[r²SCAN+rVV10] orthorhombic Na3BaYb2BiSb2 in Amm2: average volume of sodium atoms by Bader partitioning = 10.0 Å3, average volume of barium atoms by Bader partitioning = 30.7 Å3, average volume of ytterbium atoms by Bader partitioning = 22.3 Å3, average volume of bismuth atoms by Bader partitioning = 60.2 Å3, average volume of antimony atoms by Bader partitioning = 53.7 Å3
[r²SCAN] C15 HfZn2 in Fd-3m: average volume of hafnium atoms by Bader partitioning = 16.9 Å3, average volume of zinc atoms by Bader partitioning = 15.7 Å3
[r²SCAN] rhombohedral Rb3Tl3ZnF8 in R-3m: average volume of rubidium atoms by Bader partitioning = 25.2 Å3, average volume of thallium atoms by Bader partitioning = 29.8 Å3, average volume of zinc atoms by Bader partitioning = 9.0 Å3, average volume of fluorine atoms by Bader partitioning = 15.7 Å3
[r²SCAN] MgAu14Zn in P4/mmm: average volume of magnesium atoms by Bader partitioning = 5.5 Å3, average volume of gold atoms by Bader partitioning = 18.5 Å3, average volume of zinc atoms by Bader partitioning = 11.5 Å3
[r²SCAN] Ga2Al2GeO8 in C2/m: average volume of gallium atoms by Bader partitioning = 6.9 Å3, average volume of aluminum atoms by Bader partitioning = 3.5 Å3, average volume of germanium atoms by Bader partitioning = 6.2 Å3, average volume of oxygen atoms by Bader partitioning = 13.6 Å3
[r²SCAN] tetragonal LaNiRhGa2 in P4/nmm: average volume of lanthanum atoms by Bader partitioning = 21.0 Å3, average volume of nickel atoms by Bader partitioning = 17.1 Å3, average volume of rhodium atoms by Bader partitioning = 19.6 Å3, average volume of gallium atoms by Bader partitioning = 16.0 Å3
[r²SCAN+rVV10] GdS2Br2 in P-1: average volume of gadolinium atoms by Bader partitioning = 16.5 Å3, average volume of sulfur atoms by Bader partitioning = 27.6 Å3, average volume of bromine atoms by Bader partitioning = 39.2 Å3
[r²SCAN] VRh4Pt2 in C2/m: average volume of vanadium atoms by Bader partitioning = 8.9 Å3, average volume of rhodium atoms by Bader partitioning = 14.1 Å3, average volume of platinum atoms by Bader partitioning = 16.4 Å3